{"formula": "rutile titania", "expt.": "smallest direct gap 3.2 eV (rutile)", "xc": "TPSS", "theoretical direct gap E_g,dir [eV]": 1.914}
{"formula": "SnSi5Ge5C", "sg": "Pm", "xc": "DFT-r2SCAN", "electronic DOS in a window of about ±0.4 eV centered on the Fermi energy [states/eV per atom]": 0.101}
{"formula": "RbLuOS (11-20) surface", "sg": "R3m", "case": "t_film = 7.4 Å", "xc": "DFT-PBEsol", "theoretical direct gap E_g,dir [eV]": 2.497}
{"formula": "InGaNAs", "sg": "P3m1", "xc": "DFT-r2SCAN", "atomic volume [Å³/atom]": 19.0}
{"formula": "rock-salt ScAs", "sg": "Fm-3m", "case": "neutral As vacancy, 32-atom cell, Sc-rich", "xc": "SevenNet-0 (machine-learned potential)", "ΔE_f [eV]": -0.15}
{"formula": "Hf2Zr2TaNbN6", "sg": "Amm2", "xc": "DFT-r2SCAN", "ρ [g cm⁻³]": 10.82, "average nearest-neighbor distance [Å]": 2.208, "a [Å]": 4.499, "b-axis lattice constant [Å]": 4.499, "lattice constant c [Å]": 13.61, "avg. distance from Nb to its 6 NNs [Å]": 2.278}
{"formula": "2H-tungsten telluride", "sg": "P6_3/mmc", "case": "sheet, number of layers: 1", "xc": "DFT-r2SCAN", "conduction band minimum below the vacuum level [eV]": 3.57}
{"formula": "ordered Al1.5Ga0.5PN", "sg": "Cmc2_1", "xc": "PET-MAD-S 1.6+D3(BJ) (machine-learned potential)", "compression modulus [GPa]": 132}
{"formula": "PtPdGeSi (100) surface", "sg": "Pmn2_1", "case": "t_film = 3.6 Å", "xc": "PW91", "electronic DOS in a window of about ±0.2 eV centered on the Fermi energy [states/eV per atom]": 0.558}
{"formula": "half-Heusler MnCoSb", "sg": "F-43m", "case": "silver-for-cobalt substitution (Ag_Co), on 1 of 8 sublattice sites", "xc": "DFT-PBE", "substitutional energy [eV]": 1.20}
{"formula": "zirconium monosilicide", "case": "(010) film, approximately 10 Å thick, with Pt on the outermost Zr sites", "xc": "DFT-PBE", "work function Φ [eV]": 5.01}
{"formula": "Hf2TeSO10", "sg": "Pmc2_1", "xc": "RPBE", "theoretical band gap [eV]": 1.69}